{"compound": "MnRhSb", "space_group": "F-43m", "method": "HSE06 hybrid DFT", "electronic DOS in a window of about ±0.4 eV centered on the Fermi energy [states/eV per atom]": 0.502, "near-EF spin polarization [%]": -0.44, "maximum site-projected spin moment [μ_B]": 4.319}
{"compound": "Pt3Cd2", "space_group": "C2/m", "method": "WC", "electronic DOS in a window of about ±0.4 eV centered on the Fermi energy [states/eV per atom]": 0.561}
{"compound": "TaVN2", "space_group": "P31m", "system": "in the TaNbN2 lattice", "method": "DFT-LDA", "remark": "doubtful", "electronic DOS in a window of about ±0.4 eV centered on the Fermi energy [states/eV per atom]": 0.315}
{"compound": "CoFe", "space_group": "R-3m", "method": "PBEsol+SOC", "electronic DOS in a window of about ±0.4 eV centered on the Fermi energy [states/eV per atom]": 0.898, "maximum site-projected spin moment [μ_B]": 2.687, "largest magnitude of the atomic orbital moment μL [μ_B]": 0.065, "expt.": "CoFe (Pm-3m): ordered moment 2.9 μB (for Fe)"}
{"compound": "Hf5ZrO6", "space_group": "P-6", "method": "r²SCAN+SOC", "electronic DOS in a window of about ±0.4 eV centered on the Fermi energy [states/eV per atom]": 0.043}
{"compound": "Ti4MoWAl6", "space_group": "C2/m", "method": "WC", "electronic DOS in a window of about ±0.4 eV centered on the Fermi energy [states/eV per atom]": 0.619}
{"compound": "Ca2Os2Ge2C", "space_group": "C2/m", "method": "HSE06 hybrid DFT", "electronic DOS in a window of about ±0.4 eV centered on the Fermi energy [states/eV per atom]": 0.268}
{"compound": "YCo2Ni2Sn", "space_group": "Cmmm", "method": "HSEsol", "electronic DOS in a window of about ±0.4 eV centered on the Fermi energy [states/eV per atom]": 0.418, "near-EF spin polarization [%]": -10.69, "maximum phonon frequency at Γ (simulation cell) [cm-1]": 304.0, "maximum site-projected spin moment [μ_B]": 1.989, "energy relative to the composition-weighted average of YNi4Sn and YCo4Sn in their Cmmm forms [meV/atom]": 15.92}
{"compound": "tellurium", "space_group": "Fmmm", "method": "BEEF-vdW", "electronic DOS in a window of about ±0.4 eV centered on the Fermi energy [states/eV per atom]": 0.726}
{"compound": "Ir4NiPd3Si4", "space_group": "I-42m", "method": "HSE12", "electronic DOS in a window of about ±0.4 eV centered on the Fermi energy [states/eV per atom]": 0.375}
{"compound": "ZrSc2Pt3Pd3In3", "space_group": "Imm2", "method": "r²SCAN+D3(BJ)", "electronic DOS in a window of about ±0.4 eV centered on the Fermi energy [states/eV per atom]": 0.480}
{"compound": "Ti6InGaN2", "space_group": "Fm-3m", "method": "LAK", "electronic DOS in a window of about ±0.4 eV centered on the Fermi energy [states/eV per atom]": 1.111}